cuprous bromide-IV | r²SCAN+rVV10 | hole effective mass in the heaviest direction: 2.07 m_0 | energy separation to the next band at the valence band maximum: 0.00 eV | smallest splitting between the lowest and next conduction bands near the conduction band minimum: 2.87 eV | smallest separation ΔE_min to the next band for near-edge hole states: 0.00 eV | average in-plane hole effective mass: 1.33 m_0 [experiment: CuBr (F-43m): hole mass = 1.4 m_e]
GaBiO₄ (space group Cmmm, no. 65) | DFT (r2SCAN) | E_f: -1.35 eV per atom
LiI₃·2H₂O (space group P1, no. 1) | r²SCAN+rVV10 | V/N: 19.5 Å³ per atom
NaPH2 (space group P21/m) | r²SCAN+rVV10 | E_f: -0.26 eV per atom
KZnAl3Ge (space group Cmcm) | DFT-PBE | V/N: 23.8 Å³ per atom
FeCoCa₂O₆ (space group R3̄, no. 148) | r²SCAN+U | crystal density: 4.57 g cm⁻³ | decomposition energy ΔEd (compound minus competing phases): 59 meV/atom
Ag5AlO2 (space group P-3m1) | DFT (r2SCAN) | crystal density: 8.79 g cm⁻³ | decomposition energy ΔEd (compound minus competing phases): 17 meV/atom | E_coh: 4.03 eV per atom | density of states at the Fermi level: 0.15 per eV per atom
Si3P2 (space group C2/m) | DFT (r2SCAN) | V/N: 21.2 Å³ per atom
Mo₃Rb₂As₃ (space group P6̄m2, no. 187) | r²SCAN+rVV10 | magnetic moment per atom: 0.00 μB/atom
ZrPdSe₂S₂ (space group P3̄m1, no. 164) | r²SCAN+rVV10, from the elastic constants | compressional wave speed in the polycrystal: 3.64 km s⁻¹ | shear-wave speed in the polycrystal: 2.12 km s⁻¹ | θD from the elastic constants Cij: 221 K
Sn₃I₈Cl₁₂ (space group C2, no. 5) | r²SCAN+rVV10 with independent particles and HSE06's gap | high-frequency dielectric constant ε∞ in the independent-particle approximation: 5.22 | polarization-dependent absorption edge shift: 0.64 eV | theoretical maximum solar cell efficiency for a film 500 nm thick: 12.0 % | linear absorption coefficient at a wavelength of 589 nm: 0.00 per μm
AuAgMn₃ (space group P4/nmm, no. 129) | DFT (r2SCAN) | magnetic moment per atom: 0.00 μB/atom
K₂BrCl₅ (space group P2₁/m, no. 11) | DFT (r2SCAN) | r2SCAN-calculated ε_inf: 3.28
Hg₃Mg₅Sb (space group P6₃/mcm, no. 193) | DFT-PBEsol | E_f: -0.22 eV per atom
Mo₃O₁₂B₂ (space group P31m, no. 157) | DFT (r2SCAN) | crystal density: 3.35 g cm⁻³ | decomposition energy ΔEd (compound minus competing phases): 64 meV/atom | E_coh: 5.87 eV per atom
lithium orthovanadate (Li₃VO₄) (space group P6₃mc, no. 186) | DFT (r2SCAN) | highest piezoelectric coupling k² for thickness-longitudinal vibration: 6.8 % | largest d33 over all crystal orientations: 10.1 pC/N | largest e33 over all crystal orientations: 0.70 C m⁻² | largest thin-film transverse piezoelectric coefficient e31,f: 0.62 C m⁻² | maximum piezoelectric voltage constant g33: 137.1 mV m/N | highest thin-film figure of merit for energy harvesting (e31,f²/ε): 5.6 GPa
SrAl2O(BO3)2 (space group R-3c) | r²SCAN+rVV10 | crystal density: 2.75 g cm⁻³ | decomposition energy ΔEd (compound minus competing phases): 59 meV/atom | E_coh: 6.58 eV per atom
arsenic sulfoiodide (AsSI) (space group Pna2₁, no. 33) | r²SCAN+rVV10 | magnetic moment per atom: 0.00 μB/atom
Mg₂SrBaS₄ (space group Cm, no. 8) | r²SCAN+rVV10 | frequency of the softest optical mode at the Brillouin-zone center: 78 cm^-1 | frequency of the highest optical mode at the Γ point (LO–TO splitting included): 443 cm^-1 | mean wavenumber of the polar vibrational modes: 120 cm^-1
wurtzite-stannite HgCu₂GeS₄ (space group Pmn2₁, no. 31) | hybrid DFT (HSE06) | calculated smallest direct gap: 1.19 eV [experiment: band gap = 1.6 eV (high-temperature orthorhombic)]
Au₃AgSe₂ (space group R3̄m, no. 166) | HSE06, on the structure from r²SCAN+rVV10, of the electrons alone, at long wavelengths | birefringence Δn calculated with HSE06: 0.368 | HSE06 refractive index: 3.036
SnCaI₄ (space group Pmm2, no. 25) | hybrid DFT (HSE06) | calculated electronic band gap: 1.93 eV
PON (space group Pnma) | PBEsol, of the electrons alone, at long wavelengths | n: 1.685 | birefringence: 0.270
Ca3Ni2N3 (space group I4/mmm) | DFT (r2SCAN) | V/N: 15.1 Å³ per atom